Simulation summary

Tl10Hg3Cl16 (I4/m)
functional: r2SCAN+rVV10
mean Bader charge (Tl): 0.75 e
mean Bader charge (Hg): 0.86 e
mean Bader charge (Cl): -0.63 e

Fe2PtO (C2)
functional: r2SCAN meta-GGA
mean Bader charge (Fe): 1.10 e
mean Bader charge (Pt): -0.95 e
mean Bader charge (O): -1.25 e

Hf4C3S (P63/mmc)
functional: r2SCAN meta-GGA
mean Bader charge (Hf): 1.96 e
mean Bader charge (C): -2.15 e
mean Bader charge (S): -1.39 e

P (Amm2)
functional: r2SCAN+rVV10
mean Bader charge (P): 0.00 e

PtCu5Zn6 (Cmmm)
functional: r2SCAN meta-GGA
mean Bader charge (Pt): -1.01 e
mean Bader charge (Cu): -0.11 e
mean Bader charge (Zn): 0.26 e

CsNaGa2H8 (R-3)
functional: r2SCAN meta-GGA
mean Bader charge (Cs): 0.85 e
mean Bader charge (Na): 0.88 e
mean Bader charge (Ga): 1.07 e
mean Bader charge (H): -0.48 e

NiInNbSe3 (P2_1/m)
functional: r2SCAN meta-GGA
mean Bader charge (Ni): 0.17 e
mean Bader charge (In): 0.65 e
mean Bader charge (Nb): 1.60 e
mean Bader charge (Se): -0.81 e

HoCr4Al8 (I4/mmm)
functional: r2SCAN meta-GGA
mean Bader charge (Ho): 1.50 e
mean Bader charge (Cr): -0.54 e
mean Bader charge (Al): 0.08 e

MoPt3Zn2 (P4/mmm)
functional: r2SCAN meta-GGA
mean Bader charge (Mo): 0.93 e
mean Bader charge (Pt): -0.72 e
mean Bader charge (Zn): 0.61 e

Ni4Sb3As (P-6m2)
functional: r2SCAN meta-GGA
mean Bader charge (Ni): -0.13 e
mean Bader charge (Sb): 0.25 e
mean Bader charge (As): -0.24 e

Nb3Ni4As4 (Pm)
functional: r2SCAN meta-GGA
mean Bader charge (Nb): 1.18 e
mean Bader charge (Ni): -0.14 e
mean Bader charge (As): -0.74 e

Ti11Ni4Ga9 (Cmmm)
functional: r2SCAN meta-GGA
mean Bader charge (Ti): 1.15 e
mean Bader charge (Ni): -1.28 e
mean Bader charge (Ga): -0.84 e

Ag3F (P2_1/m)
functional: r2SCAN meta-GGA
mean Bader charge (Ag): 0.25 e
mean Bader charge (F): -0.75 e

Mg6InSn5 (Immm)
functional: r2SCAN meta-GGA
mean Bader charge (Mg): 1.46 e
mean Bader charge (In): -1.16 e
mean Bader charge (Sn): -1.52 e

Se2Br2 (P21/c)
functional: r2SCAN+rVV10
mean Bader charge (Se): 0.24 e
mean Bader charge (Br): -0.24 e

EuCu4Al8 (I4/mmm)
functional: r2SCAN meta-GGA
mean Bader charge (Eu): 1.10 e
mean Bader charge (Cu): -1.38 e
mean Bader charge (Al): 0.55 e

C10H13NO5 (P-1)
functional: r2SCAN+rVV10
mean Bader charge (C): 0.41 e
mean Bader charge (H): 0.26 e
mean Bader charge (O): -1.25 e
mean Bader charge (N): -1.21 e

Ca2LaAu3 (Cmmm)
functional: r2SCAN meta-GGA
mean Bader charge (Ca): 1.40 e
mean Bader charge (La): 1.48 e
mean Bader charge (Au): -1.42 e

YHfPt (P4/nmm)
functional: r2SCAN meta-GGA
mean Bader charge (Y): 1.58 e
mean Bader charge (Hf): 1.47 e
mean Bader charge (Pt): -3.05 e

Pt2Ag3Au3 (Immm)
functional: r2SCAN meta-GGA
mean Bader charge (Pt): -0.19 e
mean Bader charge (Ag): 0.26 e
mean Bader charge (Au): -0.14 e

ScPd4In (C2/m)
functional: r2SCAN meta-GGA
mean Bader charge (Sc): 1.64 e
mean Bader charge (Pd): -0.55 e
mean Bader charge (In): 0.55 e

C30H24N4O2 (P1)
functional: r2SCAN+rVV10
mean Bader charge (C): 0.14 e
mean Bader charge (H): 0.10 e
mean Bader charge (O): -1.21 e
mean Bader charge (N): -1.09 e

TiTaNb3 (C2/m)
functional: r2SCAN meta-GGA
mean Bader charge (Ti): 0.96 e
mean Bader charge (Ta): -0.36 e
mean Bader charge (Nb): -0.20 e

K4Er(P3O9)2Cl·3H2O (P63/m)
functional: r2SCAN meta-GGA
mean Bader charge (K): 0.89 e
mean Bader charge (Er): 2.35 e
mean Bader charge (H): 0.63 e
mean Bader charge (P): 3.84 e
mean Bader charge (O): -1.52 e
mean Bader charge (Cl): -0.83 e